Computed values

With r2SCAN+rVV10, we obtain for SiGe (P6₃mc) a calculated smallest direct gap of 0.624 eV.